| crystal | symmetry | system | functional | remark | result |
|---|---|---|---|---|---|
| CaPdSn2 | Cmcm | r2SCAN structure, axes a < c < b | r2SCAN with spin–orbit coupling + Boltzmann transport with a constant relaxation time | the same calculation in r2SCAN missed its lab check on Hall coefficients for a constant mean free path; a component's sign depends on the scattering that is assumed | ordinary Hall coefficient R$_0$ at 295 K in a weak field parallel to a (negative for electron-like carriers) 2.25 ×10⁻¹⁰ m³/C; ordinary Hall coefficient for B ∥ b and ω$_{cτ}$ ≪ 1 at 295 K (R$_H$ < 0 for electrons) 3.98 ×10⁻¹⁰ m³/C; weak-field ordinary Hall constant at 295 K for a c-axis field (positive if hole-like) 4.67 ×10⁻¹⁰ m³/C; direction-averaged initial slope dρ_H/dB of the ordinary Hall resistivity at 295 K (negative if electron-like) 3.63 ×10⁻¹⁰ m³/C |
| Pt$_5$TlAs | P4/mmm | r2SCAN structure | PBEsol + Boltzmann transport with a constant relaxation time | the same calculation in r2SCAN missed its lab check on Hall coefficients for a constant mean free path; a component's sign depends on the scattering that is assumed | ordinary Hall coefficient R$_0$ at 295 K in a weak field parallel to a (negative for electron-like carriers) 9.62 ×10⁻¹⁰ m³/C; weak-field ordinary Hall constant at 295 K for a c-axis field (positive if hole-like) 8.82 ×10⁻¹⁰ m³/C; direction-averaged initial slope dρ_H/dB of the ordinary Hall resistivity at 295 K (negative if electron-like) 9.35 ×10⁻¹⁰ m³/C |
| PdSn4 | Ccce | r2SCAN structure, axes c < a < b | r2SCAN with spin–orbit coupling + Boltzmann transport with a constant mean free path | the same calculation in r2SCAN missed its lab check; the mean Hall coefficient's sign depends on the scattering that is assumed | ordinary Hall coefficient R$_0$ at 295 K in a weak field parallel to a (negative for electron-like carriers) -3.58 ×10⁻¹⁰ m³/C; ordinary Hall coefficient for B ∥ b and ω$_{cτ}$ ≪ 1 at 295 K (R$_H$ < 0 for electrons) 1.46 ×10⁻¹⁰ m³/C; weak-field ordinary Hall constant at 295 K for a c-axis field (positive if hole-like) -0.594 ×10⁻¹⁰ m³/C; direction-averaged initial slope dρ_H/dB of the ordinary Hall resistivity at 295 K (negative if electron-like) -0.906 ×10⁻¹⁰ m³/C |
| Heusler LiPd$_2$Ge | Fm-3m | r2SCAN structure | r2SCAN with spin–orbit coupling + Boltzmann transport with a constant mean free path | the same calculation in r2SCAN missed its lab check; the lattice has imaginary phonons at 295 K in one or more functionals | ordinary Hall effect (OHE) coefficient at 295 K (weak field, negative for electrons) 0.010 ×10⁻¹⁰ m³/C |
| SrRh$_2$P$_2$ | I4/mmm | r2SCAN structure | r2SCAN + Boltzmann transport with a constant relaxation time | this method missed its lab check on Hall coefficients for a constant mean free path; the mean Hall coefficient's sign depends on the scattering that is assumed | ordinary Hall coefficient R$_0$ at 295 K in a weak field parallel to a (negative for electron-like carriers) 0.427 ×10⁻¹⁰ m³/C; weak-field ordinary Hall constant at 295 K for a c-axis field (positive if hole-like) 0.451 ×10⁻¹⁰ m³/C; direction-averaged initial slope dρ_H/dB of the ordinary Hall resistivity at 295 K (negative if electron-like) 0.435 ×10⁻¹⁰ m³/C |
| breithauptite (NiSb) | P63/mmc | r2SCAN structure | PBEsol + Boltzmann transport with a constant mean free path | the same calculation in r2SCAN missed its lab check; the mean Hall coefficient's sign depends on the scattering that is assumed | ordinary Hall coefficient R$_0$ at 295 K in a weak field parallel to a (negative for electron-like carriers) 0.483 ×10⁻¹⁰ m³/C; weak-field ordinary Hall constant at 295 K for a c-axis field (positive if hole-like) -1.05 ×10⁻¹⁰ m³/C; direction-averaged initial slope dρ_H/dB of the ordinary Hall resistivity at 295 K (negative if electron-like) -0.027 ×10⁻¹⁰ m³/C |
| CaAu$_4$Cd$_2$ | I4/mmm | r2SCAN structure | PBEsol + Boltzmann transport with a constant relaxation time | the same calculation in r2SCAN missed its lab check on Hall coefficients for a constant mean free path; a component's sign depends on the scattering that is assumed | ordinary Hall coefficient R$_0$ at 295 K in a weak field parallel to a (negative for electron-like carriers) 1.93 ×10⁻¹⁰ m³/C; weak-field ordinary Hall constant at 295 K for a c-axis field (positive if hole-like) 4.09 ×10⁻¹⁰ m³/C; direction-averaged initial slope dρ_H/dB of the ordinary Hall resistivity at 295 K (negative if electron-like) 2.65 ×10⁻¹⁰ m³/C |
| Ni$_2$Ta$_9$S$_6$ | P-62m | r2SCAN structure | r2SCAN with spin–orbit coupling + Boltzmann transport with a constant relaxation time | the same calculation in r2SCAN missed its lab check on Hall coefficients for a constant mean free path; so anisotropic that a polycrystal's value can lie far from the mean | ordinary Hall coefficient R$_0$ at 295 K in a weak field parallel to a (negative for electron-like carriers) -3.43 ×10⁻¹⁰ m³/C; weak-field ordinary Hall constant at 295 K for a c-axis field (positive if hole-like) -89.7 ×10⁻¹⁰ m³/C; direction-averaged initial slope dρ_H/dB of the ordinary Hall resistivity at 295 K (negative if electron-like) -32.2 ×10⁻¹⁰ m³/C |
| L21 MgNi$_2$Sn | - | r2SCAN structure | LAK + Boltzmann transport with a constant relaxation time | the same calculation in r2SCAN missed its lab check on Hall coefficients for a constant mean free path | ordinary Hall effect (OHE) coefficient at 295 K (weak field, negative for electrons) 0.376 ×10⁻¹⁰ m³/C |
| CaZnSi | P6$_3$/mmc | r2SCAN structure | LAK + Boltzmann transport with a constant relaxation time | the same calculation in r2SCAN missed its lab check on Hall coefficients for a constant mean free path; the mean Hall coefficient's sign depends on the scattering that is assumed | ordinary Hall coefficient R$_0$ at 295 K in a weak field parallel to a (negative for electron-like carriers) 80.5 ×10⁻¹⁰ m³/C; weak-field ordinary Hall constant at 295 K for a c-axis field (positive if hole-like) 319 ×10⁻¹⁰ m³/C; direction-averaged initial slope dρ_H/dB of the ordinary Hall resistivity at 295 K (negative if electron-like) 160 ×10⁻¹⁰ m³/C |
| Y$_2$Rh$_3$Ge | R-3m | r2SCAN structure | LAK + Boltzmann transport with a constant relaxation time | the same calculation in r2SCAN missed its lab check on Hall coefficients for a constant mean free path; so anisotropic that a polycrystal's value can lie far from the mean | ordinary Hall coefficient R$_0$ at 295 K in a weak field parallel to a (negative for electron-like carriers) -1.47 ×10⁻¹⁰ m³/C; weak-field ordinary Hall constant at 295 K for a c-axis field (positive if hole-like) 2.91 ×10⁻¹⁰ m³/C; direction-averaged initial slope dρ_H/dB of the ordinary Hall resistivity at 295 K (negative if electron-like) -0.006 ×10⁻¹⁰ m³/C |
| hcp Hf | P63/mmc | r2SCAN structure | LAK + Boltzmann transport with a constant mean free path | the same calculation in r2SCAN missed its lab check | ordinary Hall coefficient R$_0$ at 295 K in a weak field parallel to a (negative for electron-like carriers) -2.31 ×10⁻¹⁰ m³/C; weak-field ordinary Hall constant at 295 K for a c-axis field (positive if hole-like) -0.384 ×10⁻¹⁰ m³/C; direction-averaged initial slope dρ_H/dB of the ordinary Hall resistivity at 295 K (negative if electron-like) -1.67 ×10⁻¹⁰ m³/C |
| Nb$_7$Ru$_6$B$_8$ | P6/m | r2SCAN structure | LAK + Boltzmann transport with a constant mean free path | the same calculation in r2SCAN missed its lab check; a component's sign depends on the scattering that is assumed; so anisotropic that a polycrystal's value can lie far from the mean | ordinary Hall coefficient R$_0$ at 295 K in a weak field parallel to a (negative for electron-like carriers) 3.33 ×10⁻¹⁰ m³/C; weak-field ordinary Hall constant at 295 K for a c-axis field (positive if hole-like) -13.8 ×10⁻¹⁰ m³/C; direction-averaged initial slope dρ_H/dB of the ordinary Hall resistivity at 295 K (negative if electron-like) -2.38 ×10⁻¹⁰ m³/C |
| La$_2$IrIn$_8$ | P4/mmm | r2SCAN structure | HSE06 + Boltzmann transport with a constant mean free path | the same calculation in r2SCAN missed its lab check; so anisotropic that a polycrystal's value can lie far from the mean | ordinary Hall coefficient R$_0$ at 295 K in a weak field parallel to a (negative for electron-like carriers) -4.37 ×10⁻¹⁰ m³/C; weak-field ordinary Hall constant at 295 K for a c-axis field (positive if hole-like) -4.61 ×10⁻¹⁰ m³/C; direction-averaged initial slope dρ_H/dB of the ordinary Hall resistivity at 295 K (negative if electron-like) -4.45 ×10⁻¹⁰ m³/C |
| RhB | P6$_3$/mmc | r2SCAN structure | PBEsol + Boltzmann transport with a constant mean free path | the same calculation in r2SCAN missed its lab check; a component's sign depends on the scattering that is assumed | ordinary Hall coefficient R$_0$ at 295 K in a weak field parallel to a (negative for electron-like carriers) 1.32 ×10⁻¹⁰ m³/C; weak-field ordinary Hall constant at 295 K for a c-axis field (positive if hole-like) 0.605 ×10⁻¹⁰ m³/C; direction-averaged initial slope dρ_H/dB of the ordinary Hall resistivity at 295 K (negative if electron-like) 1.08 ×10⁻¹⁰ m³/C |
| ZrNiAl | P-62m | r2SCAN structure | HSE06 + Boltzmann transport with a constant relaxation time | the same calculation in r2SCAN missed its lab check on Hall coefficients for a constant mean free path; so anisotropic that a polycrystal's value can lie far from the mean | ordinary Hall coefficient R$_0$ at 295 K in a weak field parallel to a (negative for electron-like carriers) -2.37 ×10⁻¹⁰ m³/C; weak-field ordinary Hall constant at 295 K for a c-axis field (positive if hole-like) 46.8 ×10⁻¹⁰ m³/C; direction-averaged initial slope dρ_H/dB of the ordinary Hall resistivity at 295 K (negative if electron-like) 14.0 ×10⁻¹⁰ m³/C |